First-principles data

amorphous HfO₂ with 6.7×10¹⁴ OH/cm², reaction [C4H9S]* + InMe3 → Me* + [C4H9S]InMe2 (InMe3 = trimethylindium) at a full inhibitor layer of butanethiol (bound by BuSH + OH* → C4H9S* + H2O; 3.3 per nm²), 1.19 nm² cell, gas at 10 Pa by transition-state theory on HSE06-D3(BJ)//r2SCAN+rVV10 (remark: not checked against measurements; from a constrained structure, not a true saddle; one patch of a glass that a learned potential made; the products lie above the transition state; the separated products may be too high; with estimated vibrations) => log10 of the net rate per site in s⁻¹, ignoring competing reactions (150 °C) -3.0, log10 of the net rate per site in s⁻¹, ignoring competing reactions (250 °C) -1.5, log10 of the net rate per site in s⁻¹, ignoring competing reactions (350 °C) -1.2
TiN (100), bare, reaction [C5H4N]* + Mo(CO)6 → [C5H4N]Mo(CO)5* + CO at a full inhibitor layer of pyridine (bound by pyridine → C5H4N* + ½ H2; 4.5 per nm²), 1.78 nm² cell, gas at 10 Pa by transition-state theory on r2SCAN+rVV10 (remark: not checked against measurements; from a constrained structure, not a true saddle; its electronic state is in doubt; the final products' energy is unknown; with estimated vibrations) => log10 of the net rate per site in s⁻¹, ignoring competing reactions (150 °C) -60.9, log10 of the net rate per site in s⁻¹, ignoring competing reactions (250 °C) -49.6, log10 of the net rate per site in s⁻¹, ignoring competing reactions (350 °C) -41.9
clean (111) facet of Cu, reaction Ru(EtCp)2 → C14H17Ru* + H* (by C-H scission; Ru(EtCp)2 = bis(ethylcyclopentadienyl)ruthenium) at a full inhibitor layer of 1,3-diisopropylimidazol-2-ylidene (bound by IiPr → IiPr*; 1.3 per nm²), 1.48 nm² cell by r2SCAN+rVV10 => Bader charge of the reacting Cu atom at the transition state 0.20 e, Bader charge of the reacting C atom at the transition state -0.27 e, Bader charge of the reacting H atom at the transition state -0.08 e
bare Ru(0001), reaction Ru(C6H6)(chd) → Ru(chd)* + C6H6* (Ru(C6H6)(chd) = (benzene)(1,3-cyclohexadiene)ruthenium) at a full inhibitor layer of bis(dimethylamino)dimethylsilane (bound by SiMe2(NMe2)2 → SiC6H17N2* + ½ H2; 1.9 per nm²), 1.57 nm² cell by optB88-vdW//r2SCAN+rVV10 (remark: not checked against measurements; the inhibitors move aside, over an unknown barrier; the top may be a constrained point on the way into the layer) => transition-state energy (relative to the separated reactants) 0.33 eV
dried a-SiO₂ substrate with strained Si exposed at the surface and free OH at 1.4 groups/nm², reaction Ru(EtCp)2 → RuC14H17* + H* (Ru(EtCp)2 = bis(ethylcyclopentadienyl)ruthenium) at a full inhibitor layer of aniline (bound by aniline → C6H6N* + H*; 1.4 per nm²), less one molecule per cell,, 1.45 nm² cell by r2SCAN+rVV10 (remark: an unconfirmed saddle; one patch of a glass that a learned potential made; the slab has a lower form) => Bader charge of the reacting O atom at the transition state -1.58 e, Bader charge of the reacting Si atom at the transition state 3.24 e, Bader charge of the reacting C atom at the transition state -0.67 e, Bader charge of the reacting H atom at the transition state 0.15 e
clean (110) facet of W, (cyclopentadienyl)tris(dimethylamido)hafnium adsorbed on a full inhibitor layer of benzenethiol (bound by PhSH → C6H5S* + ½ H2; 2.0 per nm²), less one molecule per cell,, 1.48 nm² cell, gas at 10 Pa by transition-state theory on rev-vdW-DF2//r2SCAN+rVV10 (remark: not checked against measurements; with estimated vibrations) => log10 of the equilibrium fractional coverage by the intact molecule, ignoring reactions (250 °C) -0.2